Task: estimate the DFT (r2SCAN) result for the beryllium technetium oxide Be35TcO36 [Cm, monoclinic].
Answer: heat of formation -2.8 eV per atom

Task: estimate the DFT (r2SCAN) result for B16PoSe15 [Cm, monoclinic].
Answer: ion-clamped dielectric constant (r²SCAN) 6.99

Q: What does a calculation of effective masses (r²SCAN on HSE06's structure, without spin-orbit coupling) give for tristrontium aluminate [I4/mmm, tetragonal]?
A: The electron density-of-states effective mass is 0.69 m_0, the DOS effective mass md* for holes is 2.19 m_0, the average hole effective mass is 1.15 m_0, the minimum interband spacing to the next-higher band over near-edge electron states is 1.62 eV, the minimum directional electron effective mass is 0.55 m_0 and the heaviest principal electron mass is 1.31 m_0.

Q: What does DFT (r2SCAN) give for a (111)-oriented surface of samarium copper sulfide SmCuS2 [P2_1/c, monoclinic]?
A: The surface energy per unit area is 0.7 J m-2.

Q: What does r²SCAN+rVV10 give for the spinel Sc2MgTe4 (100) surface (remark: about 0.4 eV less on a face of like energy)?
A: The semilocal EA is 4.90 eV and the ionisation potential from a semi-local functional is 5.65 eV.

Q: What does DFT (r2SCAN) give for Ti8MnCu3 [P4/mmm]?
A: The volume per atom is 15 A^3/atom.

Task: estimate the r²SCAN+rVV10 result for a (103)-oriented surface of In5Bi3 intermetallic [I4/mcm, tetragonal].
Answer: work function Φ 4.2 eV

Q: What does DFT (r2SCAN) give for the lithium copper aluminum oxide LiCuAl2O4 [I-4, tetragonal]?
A: The depth of the in-gap state of the self-trapped hole is 1.42 eV and the STH binding energy is 0.66 eV.

Task: estimate the hybrid DFT (HSE06) result for Li18Ta17ReO36 [Cm].
Answer: calculated bandgap energy 2.0 eV

Q: What does DFT (r2SCAN) give for the cerium iron carbide Ce3FeC3 [Cmcm, orthorhombic]?
A: The calculated density is 7.41 g/cm³, the energy relative to competing phases is 37 meV per atom, the cohesive energy Ec is 5.87 eV per atom and the density of states at the Fermi energy is 0.61 per eV per atom.

Task: estimate the the study of adsorption in HSE06 (starting from r²SCAN's structures) result for a (10-14)-oriented surface of titanium molybdenum carbide TiMoC2 [R-3m, rhombohedral].
Answer: E_ads(H) from HSE06 -0.06 eV, adsorption energy E_ads of OH calculated with the HSE06 hybrid functional -0.322 eV and HSE06-calculated ΔE_H* − ΔE_OH* 0.26 eV

Q: What does DFT (r2SCAN) give for a Be interstitial defect (Be_i) in niobium germanide Nb3Ge2 [P4/mbm, tetragonal]?
A: The binding energy of a single interstitial Be atom is -1.29 eV, the effective volume of one added beryllium atom is 7.8 Å^3 and the change in total magnetic moment of the cell on adding one Be atom is 0.00 Bohr magnetons.

Q: What does r²SCAN+DMFT at 600 K with a fixed double counting give for TiMnSn4 [P6222] (double counting: fixed, kelvin: 600)?
A: The spectral weight on magnetic ions normalised to the total at the poorer edge of the DMFT energy gap, assigned 0 if there is no gap or a broad band sets it is 0.00 %.

Q: What does DFT (r2SCAN) give for a (101)-oriented surface of bismuth gallium oxide BiGa31O48 [P1, triclinic]?
A: The surface energy per unit area is 1.1 J m-2.

Q: What does RPBE give for a (114)-oriented surface of Pt4Zn3Al intermetallic [I4/mmm, tetragonal]?
A: The oxygen adsorption energy calculated with the RPBE functional is 0.35 eV.

Q: What does hybrid DFT (HSE06) give for KGe3As3 [Pnma, orthorhombic]?
A: The calculated bandgap energy is 1.2 eV.